First-principles data

DFT-PBEsol run on Pt₂Si in the amorphous state, from a melt-quench simulation (remark: even the perfect host changes shape in PBEsol, so it may not keep this structure; a learned potential made the glass) finished: density of states at the Fermi level = 0.34 states/(eV atom), energy above the I4/mmm crystal = 0.191 eV/atom
r2SCAN on PBEsol geometries run on Al₂Y (Fd3̄m), antisite disorder, chemical long-range order 0.01 on a scale from 0 for random to 1 for ordered (remark: the lattice partly rebuilt itself on relaxing; a cell changed shape, which a film might not allow) finished: density of states at the Fermi level = 0.54 states/(eV atom), energy above the perfect crystal = 0.293 eV/atom
DFT-r2SCAN run on Al (Fm-3m), free-standing 1.47 nm diameter [110] nanowire, 30 atoms per repeat finished: density of states at the Fermi level = 0.277 states/(eV atom)
PBEsol on rescaled r2SCAN geometries run on TiSi₂ (Fddd), free-standing 0.62 nm thick (010) film, 9-atomic-layer slab, Si termination on both sides, each truncated 0.72 Å above the underlying Ti layer, axes chosen so that a < b < c finished: density of states at the Fermi level = 0.611 states/(eV atom)
DFT-r2SCAN run on MoP (P6̄m2), free-standing 0.48 nm diameter [0001] nanowire, 4-atom Mo₂P₂ repeat unit (remark: partly reconstructed from the ideal cut) finished: density of states at the Fermi level (broadened, with the Fermi level inside its gap) = 0.0001 states/(eV atom)
RPBE on rescaled r2SCAN geometries run on MoSi₂ (I4/mmm), free-standing 1.65 nm diameter [100] nanowire, 51-atom Mo₁₇Si₃₄ repeat unit (remark: functionals differ widely on its moments; its moments gain little, and may vanish with more k-points) finished: density of states at the Fermi level = 0.423 states/(eV atom)
RPBE on rescaled r2SCAN geometries run on NiAl (Pm3̄m), free-standing 1.82 nm thick (110) film, 9 atomic layers thick, top surface covered by an ordered fluorine overlayer at 8.6 atoms nm⁻² finished: density of states at the Fermi level (per atom of the conductor) = 0.467 states/(eV atom)
RPBE on rescaled r2SCAN geometries run on CuAl₂ (I4/mcm), free-standing 0.65 nm diameter [001] nanowire, 11-atom Al₇Cu₄ repeat unit (remark: partly reconstructed from the ideal cut) finished: density of states at the Fermi level = 0.400 states/(eV atom)